Computed values

1. a-GaZnO (Ga:Zn = 1:2), Zn atom (bonded to 5 O; 3.12 Å from the defect) at an O vacancy holding two H (charge 0; as two H on metals; the missing O was bonded to 1 Ga and 3 Zn; nearest metals Zn at 2.0 Å, Ga at 2.2 Å, Zn at 2.3 Å, Zn at 2.3 Å and Ga at 3.3 Å): r2SCAN (remark: not checked against measurements; a learned potential made the glass; with the core hole its sign may differ) Zn 1s XPS binding energy shift (initial-state approximation) referenced to the mean of all Zn sites in the defect-free film -0.56 eV, Zn 1s binding energy shift in the initial-state approximation, relative to the same atom without the defect 0.01 eV
2. amorphous indium gallium zinc oxide with an atomic ratio of In:Ga:Zn = 2:1:3, Zn atom (bonded to 4 O; 3.62 Å from the defect) at interstitial H (charge +1; as a hydroxyl; nearest metals Zn at 2.6 Å, Ga at 2.8 Å, In at 2.8 Å, In at 2.8 Å and Ga at 2.9 Å): r2SCAN (remark: not checked against measurements; a learned potential made the glass; includes a lasting rearrangement of the glass; without the cell's charged background, about 0.2 eV higher per unit of positive charge; with the core hole its sign may differ) Zn 1s XPS binding energy shift (initial-state approximation) referenced to the mean of all Zn sites in the defect-free film 0.10 eV, Zn 1s binding energy shift in the initial-state approximation, relative to the same atom without the defect 0.06 eV
3. amorphous Ga-Zn oxide (Ga:Zn = 1:5), Zn atom (bonded to 4 O; 3.51 Å from the defect) at an O vacancy (charge +2; the missing O was bonded to 4 Zn; nearest metals Zn at 2.1 Å, Zn at 2.6 Å, Zn at 2.7 Å, Zn at 2.8 Å and Zn at 3.4 Å): r2SCAN (remark: not checked against measurements; a learned potential made the glass; without the cell's charged background, about 0.2 eV higher per unit of positive charge; with the core hole its sign may differ) Zn 1s XPS binding energy shift (initial-state approximation) referenced to the mean of all Zn sites in the defect-free film -0.18 eV, Zn 1s binding energy shift in the initial-state approximation, relative to the same atom without the defect 0.18 eV
4. amorphous indium gallium zinc oxide with an atomic ratio of In:Ga:Zn = 3:1:2, Zn atom (bonded to 5 O; to 4 O without the defect; 2.78 Å from the defect) at interstitial H (charge -1; as a hydroxyl; nearest metals Ga at 2.6 Å, In at 2.7 Å, In at 2.7 Å, Zn at 2.8 Å and Zn at 2.8 Å): r2SCAN (remark: not checked against measurements; a learned potential made the glass; metals trap two of the electrons, and in HSE06 such forms are almost never as stable as charge +1; includes a lasting rearrangement of the glass; without the cell's charged background, about 0.2 eV higher per unit of positive charge; with the core hole its sign may differ) Zn 1s XPS binding energy shift (initial-state approximation) referenced to the mean of all Zn sites in the defect-free film 0.07 eV, Zn 1s binding energy shift in the initial-state approximation, relative to the same atom without the defect -0.25 eV
5. amorphous indium gallium zinc oxide with an atomic ratio of In:Ga:Zn = 1:2:1, Zn atom (bonded to 4 O; 2.60 Å from the defect) at interstitial H (charge -1; as H on metal; nearest metals Ga at 1.6 Å, Zn at 2.6 Å, Ga at 2.8 Å, Zn at 2.9 Å and In at 3.0 Å): r2SCAN (remark: not checked against measurements; a learned potential made the glass; usually not the lowest form at this charge; includes a lasting rearrangement of the glass; without the cell's charged background, about 0.2 eV higher per unit of positive charge; with the core hole its sign may differ) Zn 1s XPS binding energy shift (initial-state approximation) referenced to the mean of all Zn sites in the defect-free film -0.29 eV, Zn 1s binding energy shift in the initial-state approximation, relative to the same atom without the defect -0.08 eV
6. a-InZnO (In:Zn = 1:2), Zn atom (neighbours O at 1.83, 1.92 and 1.93 Å; nearest metal Zn at 2.78 Å; 2.28 Å from the defect) at an O vacancy (charge +2; the missing O was bonded to 1 In and 3 Zn; nearest metals Zn at 2.3 Å, In at 2.4 Å, Zn at 2.8 Å, Zn at 2.9 Å and Zn at 3.0 Å): r2SCAN (remark: not checked against measurements; a learned potential made the glass; without the cell's charged background, about 0.2 eV higher per unit of positive charge; with the core hole its sign may differ) Zn 1s XPS binding energy shift (initial-state approximation) referenced to the mean of all Zn sites in the defect-free film 1.13 eV, Zn 1s binding energy shift in the initial-state approximation, relative to the same atom without the defect 1.40 eV
7. a-GaZnO (Ga:Zn = 2:1), Zn atom (bonded to 4 O; 3.48 Å from the defect) at an O vacancy holding one H (charge +1; as H on metal; the missing O was bonded to 2 Ga and 1 Zn; nearest metals Ga at 1.6 Å, Zn at 1.9 Å, Ga at 2.1 Å, Zn at 3.4 Å and Zn at 3.7 Å): r2SCAN (remark: not checked against measurements; a learned potential made the glass; without the cell's charged background, about 0.2 eV higher per unit of positive charge; with the core hole its sign may differ) Zn 1s XPS binding energy shift (initial-state approximation) referenced to the mean of all Zn sites in the defect-free film 0.29 eV, Zn 1s binding energy shift in the initial-state approximation, relative to the same atom without the defect -0.27 eV
8. a-InGaZnO4 at a low density of 5.24 g/cm³, Zn atom (bonded to 4 O; 2.49 Å from the defect) at interstitial H (charge -1; as a hydroxyl; nearest metals Zn at 2.5 Å, Zn at 2.6 Å, In at 2.8 Å, Ga at 2.9 Å and Zn at 3.1 Å): r2SCAN (remark: not checked against measurements; a learned potential made the glass; the structure isn't a minimum in HSE06; metals trap two of the electrons, and in HSE06 such forms are almost never as stable as charge +1; without the cell's charged background, about 0.2 eV higher per unit of positive charge; with the core hole its sign may differ) Zn 1s XPS binding energy shift (initial-state approximation) referenced to the mean of all Zn sites in the defect-free film 0.14 eV, Zn 1s binding energy shift in the initial-state approximation, relative to the same atom without the defect 0.58 eV
9. a-InZnO (In:Zn = 1:5), Zn atom (bonded to 5 O; to 4 O without the defect; 2.76 Å from the defect) at interstitial H (charge -1; as a hydroxyl; nearest metals Zn at 2.0 Å, Zn at 2.3 Å, Zn at 2.5 Å, Zn at 2.5 Å and Zn at 2.8 Å): r2SCAN (remark: not checked against measurements; a learned potential made the glass; it may ionize in a larger cell; metals trap two of the electrons, and in HSE06 such forms are almost never as stable as charge +1; without the cell's charged background, about 0.2 eV higher per unit of positive charge; with the core hole its sign may differ) Zn 1s XPS binding energy shift (initial-state approximation) referenced to the mean of all Zn sites in the defect-free film -0.08 eV, Zn 1s binding energy shift in the initial-state approximation, relative to the same atom without the defect -0.04 eV
10. a-InZnO (In:Zn = 1:1), Zn atom (bonded to 4 O; 3.99 Å from the defect) at interstitial H (charge -1; as H on metal; nearest metals Zn at 1.6 Å, Zn at 1.6 Å, In at 2.9 Å, In at 2.9 Å and In at 3.2 Å): r2SCAN (remark: not checked against measurements; a learned potential made the glass; usually not the lowest form at this charge; includes a lasting rearrangement of the glass; without the cell's charged background, about 0.2 eV higher per unit of positive charge; with the core hole its sign may differ) Zn 1s XPS binding energy shift (initial-state approximation) referenced to the mean of all Zn sites in the defect-free film 0.01 eV, Zn 1s binding energy shift in the initial-state approximation, relative to the same atom without the defect -0.06 eV
11. amorphous In-Ga-Zn oxide (In:Ga:Zn = 2:1:2), Zn atom (bonded to 3 O; to 4 O without the defect; 1.66 Å from the defect) at an O vacancy with one H 2.1 Å away (charge -1; as H on metal; the missing O was bonded to 3 In and 1 Zn; the metals nearest to the vacant site are Zn at 1.7 Å, In at 1.7 Å, In at 2.1 Å, In at 2.6 Å and Zn at 3.6 Å): r2SCAN (remark: not checked against measurements; a learned potential made the glass; it may ionize in a larger cell; metals trap two of the electrons, and in HSE06 such forms are almost never as stable as charge +1; without the cell's charged background, about 0.2 eV higher per unit of positive charge; with the core hole its sign may differ) Zn 1s XPS binding energy shift (initial-state approximation) referenced to the mean of all Zn sites in the defect-free film 0.82 eV, Zn 1s binding energy shift in the initial-state approximation, relative to the same atom without the defect 0.65 eV
12. amorphous Ga-Zn oxide (Ga:Zn = 5:1), Zn atom (bonded to 4 O; 2.82 Å from the defect) at interstitial H (charge -1; as H on metal; nearest metals Zn at 1.7 Å, Ga at 1.7 Å, Zn at 2.8 Å, Ga at 3.1 Å and Ga at 3.1 Å): r2SCAN (remark: not checked against measurements; a learned potential made the glass; usually not the lowest form at this charge; without the cell's charged background, about 0.2 eV higher per unit of positive charge; with the core hole its sign may differ) Zn 1s XPS binding energy shift (initial-state approximation) referenced to the mean of all Zn sites in the defect-free film -0.20 eV, Zn 1s binding energy shift in the initial-state approximation, relative to the same atom without the defect -0.07 eV
13. a-GaZnO (Ga:Zn = 1:1), Zn atom (bonded to 3 O and 1 H; to 4 O without the defect; 1.77 Å from the defect) at an O vacancy holding two H (charge +2; as one H on metal and a hydroxyl; the missing O was bonded to 2 Ga and 1 Zn; nearest metals Ga at 1.5 Å, Zn at 2.4 Å, Ga at 2.5 Å, Zn at 3.1 Å and Zn at 3.3 Å): r2SCAN (remark: not checked against measurements; a learned potential made the glass; without the cell's charged background, about 0.2 eV higher per unit of positive charge; with the core hole its sign may differ) Zn 1s XPS binding energy shift (initial-state approximation) referenced to the mean of all Zn sites in the defect-free film 0.94 eV, Zn 1s binding energy shift in the initial-state approximation, relative to the same atom without the defect 0.84 eV
14. a-InZnO (In:Zn = 5:1), Zn atom (bonded to 4 O; 3.92 Å from the defect) at an O vacancy holding one H (charge -1; as H on metal; the missing O was bonded to 4 In; nearest metals In at 1.7 Å, In at 2.4 Å, In at 2.4 Å, In at 2.8 Å and Zn at 3.4 Å): r2SCAN (remark: not checked against measurements; a learned potential made the glass; metals trap two of the electrons, and in HSE06 such forms are almost never as stable as charge +1; without the cell's charged background, about 0.2 eV higher per unit of positive charge; with the core hole its sign may differ) Zn 1s XPS binding energy shift (initial-state approximation) referenced to the mean of all Zn sites in the defect-free film 0.22 eV, Zn 1s binding energy shift in the initial-state approximation, relative to the same atom without the defect 0.04 eV